## Be$_{6}$TeO$_{5}$ (P31m)
r²SCAN results
V/N: 9.1 Å^3/atom